Calculated properties

When the (010) surface of Ni$_2$AlP in P2$_1$/c, monoclinic (film thickness 8.2 Å) is calculated with r2SCAN meta-GGA, the density of states within about 0.2 eV of the Fermi level is 0.494 states/eV per atom. When the (001) surface of Ta$_2$PtPd$_4$ in C2/m, monoclinic (film thickness 12.6 Å) is calculated with TM, the density of states within about 0.2 eV of the Fermi level is 0.513 states/eV per atom. When the (010) surface of Hf$_2$NbAl in Cmcm, orthorhombic (film thickness 14.8 Å) is calculated with HSE06 hybrid DFT, the density of states within about 0.2 eV of the Fermi level is 0.857 states/eV per atom. When the (10$\bar{1}$1) surface of Ag$_2$Cu$_3$ in R$\bar{3}$m, rhombohedral (film thickness 7.0 Å) is calculated with r2SCAN meta-GGA (remark: doubtful), the density of states within about 0.2 eV of the Fermi level is 0.293 states/eV per atom. We ran GGA-PBEsol on the (10$\bar{1}$0) surface of V$_2$W$_7$ in P$\bar{3}$m1, trigonal (film thickness 7.6 Å) and found that its density of states within about 0.2 eV of the Fermi level is 0.854 states/eV per atom. We ran DFT-LDA on the (11$\bar{2}$0) surface of CaPdAgZn in R3m, rhombohedral (film thickness 8.8 Å) and found that its density of states within about 0.2 eV of the Fermi level is 0.452 states/eV per atom. We ran optPBE-vdW on the (001) surface of Ru$_5$Ir$_6$Co in Immm, orthorhombic (film thickness 17.0 Å) (remark: doubtful) and found that its density of states within about 0.2 eV of the Fermi level is 1.195 states/eV per atom, its spin polarisation near the Fermi level is -3.38 % and its largest spin moment on one atom is 0.916 μB. When the (11-20) surface of Zr4C3P in R-3m (5.1 Å film) is calculated with vdW-DF-cx, the density of states within about 0.2 eV of the Fermi level is 0.512 states/eV per atom. When the (001) surface of Zn2ZrGe2 in Cmcm (5.7 Å film) is calculated with r2SCAN+SOC (remark: doubtful), the density of states within about 0.2 eV of the Fermi level is 0.510 states/eV per atom. We ran DFT-LDA on a sheet of SbP in P-1 (1 layer) and found that its density of states within about 0.2 eV of the Fermi level is 0.127 states/eV per atom. We ran r2SCAN+D3(BJ)-ATM on the (110) surface of Sr$_2$MgZn in Fm$\bar{3}$m, cubic (film thickness 8.4 Å) (remark: doubtful) and found that its density of states within about 0.2 eV of the Fermi level is 1.038 states/eV per atom. We ran r2SCAN+D3(BJ) on CaYPd4Al2 in P-6m2 and found that its density of states within about 0.2 eV of the Fermi level is 0.494 states/eV per atom. When the (100) surface of HfPd5Cu2 in I4/mmm (6.0 Å film) is calculated with r2SCAN meta-GGA, the density of states within about 0.2 eV of the Fermi level is 0.455 states/eV per atom. When the (11$\bar{2}$0) surface of LuLaO$_2$ in R$\bar{3}$m, rhombohedral (film thickness 6.7 Å) is calculated with HSE06 hybrid DFT, the density of states within about 0.2 eV of the Fermi level is 0.307 states/eV per atom. We ran DFT-LDA on an isolated sheet of disilicon tritelluride in P$\bar{3}$1m, trigonal (thickness of 3 layers) and found that its density of states within about 0.2 eV of the Fermi level is 0.351 states/eV per atom. We ran r2SCAN+SOC on the (110) surface of NbV$_4$W$_5$ in P4/mmm, tetragonal (film thickness 4.4 Å) and found that its density of states within about 0.2 eV of the Fermi level is 1.323 states/eV per atom. We ran r2SCAN meta-GGA on the (100) surface of Y$_2$Rh$_2$Au in P4/mbm, tetragonal (film thickness 7.1 Å) and found that its density of states within about 0.2 eV of the Fermi level is 0.602 states/eV per atom. When Co$_6$BSn$_2$ in Fm$\bar{3}$m, cubic is calculated with r2SCAN+rVV10, the density of states within about 0.2 eV of the Fermi level is 0.646 states/eV per atom, the spin polarisation near the Fermi level is -49.36 % and the largest spin moment on one atom is 0.730 μB. We ran HISS on the (110) surface of LuZn$_2$ in Imma, orthorhombic (film thickness 7.3 Å) and found that its density of states within about 0.2 eV of the Fermi level is 0.397 states/eV per atom. When Mo$_2$Al in P$\bar{3}$m1, trigonal is calculated with v2-sregTM, the density of states within about 0.2 eV of the Fermi level is 0.498 states/eV per atom and the mean Fermi velocity is 5.961 10⁵ m/s. When an isolated sheet of CoSeBr in Pmmn, orthorhombic (thickness of 2 layers) is calculated with DFT-LDA, the density of states within about 0.2 eV of the Fermi level is 0.430 states/eV per atom and the largest spin moment on one atom is 0.000 μB. When the (010) surface of Zr$_4$BTe$_4$ in C2/m, monoclinic (film thickness 3.7 Å) is calculated with N12, the density of states within about 0.2 eV of the Fermi level is 0.730 states/eV per atom. When the (100) surface of tetragonal dichromium boride (film thickness 5.1 Å) is calculated with r2SCAN meta-GGA (remark: doubtful), the density of states within about 0.2 eV of the Fermi level is 0.529 states/eV per atom, the spin polarisation near the Fermi level is 33.31 % and the largest spin moment on one atom is 3.255 μB. When the (010) surface of CaMg$_5$Pt$_6$ in Cmmm, orthorhombic (film thickness 12.7 Å) is calculated with r2SCAN meta-GGA (remark: doubtful), the density of states within about 0.2 eV of the Fermi level is 0.308 states/eV per atom. When YScCu in I4mm, tetragonal is calculated with BLYP, the density of states within about 0.2 eV of the Fermi level is 1.383 states/eV per atom and the mean Fermi velocity is 1.820 10⁵ m/s. We ran HISS on Y$_2$GaSi$_2$ in Immm, orthorhombic and found that its density of states within about 0.2 eV of the Fermi level is 0.385 states/eV per atom. We ran r2SCAN meta-GGA on the (101) surface of LaSc$_5$Zn$_4$ in P4/mmm, tetragonal (film thickness 9.8 Å) and found that its density of states within about 0.2 eV of the Fermi level is 1.064 states/eV per atom. When the (11$\bar{2}$0) surface of CaPtAs in P$\bar{6}$m2, hexagonal (film thickness 8.4 Å) is calculated with r2SCAN meta-GGA, the density of states within about 0.2 eV of the Fermi level is 0.465 states/eV per atom. When the (110) surface of CoNi2B in Cmcm (10.3 Å film) is calculated with r2SCAN meta-GGA, the density of states within about 0.2 eV of the Fermi level is 0.646 states/eV per atom, the spin polarisation near the Fermi level is -45.52 % and the largest spin moment on one atom is 1.917 μB. When the (100) surface of HfTaNb in I4mm, tetragonal (film thickness 6.7 Å) is calculated with HSE06 hybrid DFT, the density of states within about 0.2 eV of the Fermi level is 0.909 states/eV per atom. When the (100) surface of FeCoSn$_4$ in I422, tetragonal (film thickness 9.5 Å) is calculated with r2SCAN meta-GGA, the density of states within about 0.2 eV of the Fermi level is 0.554 states/eV per atom, the spin polarisation near the Fermi level is -19.67 % and the largest spin moment on one atom is 2.707 μB. We ran HSE12s on the (0001) surface of Au$_2$Ni$_3$Sn$_2$ in R$\bar{3}$m, rhombohedral (film thickness 13.5 Å) and found that its density of states within about 0.2 eV of the Fermi level is 0.342 states/eV per atom.